| Formula | Space group | System | Theory | Result |
|---|---|---|---|---|
| tetragonal YbRu2Ge2 | I4/mmm, no. 139 | neutral missing Yb atom (V_Yb), 25-atom supercell | HSE | mean density of states in a window of roughly ±0.4 eV centred on EF 0.641 states/eV per atom |
| CaCu4Zn2 | I4/mmm | - | N12 | mean density of states in a window of roughly ±0.4 eV centred on EF 0.362 states/eV per atom |
| AlB2-type NbB2 | P6/mmm | Br substituting for B, 25% Br | SCAN+rVV10 | mean density of states in a window of roughly ±0.4 eV centred on EF 0.471 states/eV per atom |
| monoclinic TiMo4S8Se2 | Cm, no. 8 | - | r2SCAN+D3(BJ) | mean density of states in a window of roughly ±0.4 eV centred on EF 0.277 states/eV per atom |
| YbCuPbSe3 | Cmcm | Ag substituting for Cu, 1 in 6 | HSE | mean density of states in a window of roughly ±0.4 eV centred on EF 0.556 states/eV per atom |
| monoclinic Ba2CaPt7B2 | C2/m, no. 12 | neutral Ca-on-Pt antisite (Ca_Pt) (13-fold site), 36-atom supercell | r2SCAN+SOC | mean density of states in a window of roughly ±0.4 eV centred on EF 0.290 states/eV per atom |
| monoclinic IrPd3Ni4Si8 | Cm, no. 8 | neutral missing Pd atom (V_Pd) (next to 2 Ni, 2 Pd and 6 Si), 32-atom supercell | r²SCAN | mean density of states in a window of roughly ±0.4 eV centred on EF 0.282 states/eV per atom |
| orthorhombic CaMgCu | Pbcm, no. 57 | - | DFT-LDA | mean density of states in a window of roughly ±0.4 eV centred on EF 0.511 states/eV per atom |
| monoclinic Y4ScSe7 | Cm, no. 8 | - | HSE12s | mean density of states in a window of roughly ±0.4 eV centred on EF 0.154 states/eV per atom |
| rhombohedral Sr3MgY3S8 | R-3m, no. 166 | - | HSE | mean density of states in a window of roughly ±0.4 eV centred on EF 0.183 states/eV per atom |
| monoclinic TiCu6Al6 | C2/m, no. 12 | neutral Ti-on-Cu antisite (Ti_Cu) (site 2 of 2), 26-atom supercell | HSE | mean density of states in a window of roughly ±0.4 eV centred on EF 0.286 states/eV per atom |
| orthorhombic Ti3CrN4 | Pmmm, no. 47 | W-for-Ti substitution (W_Ti) (site 2 of 2), 1 out of 12 | r²SCAN | mean density of states in a window of roughly ±0.4 eV centred on EF 0.403 states/eV per atom; spin polarization around the Fermi energy 8.42 %; highest spin magnetic moment among all atomic sites 2.417 μ_B |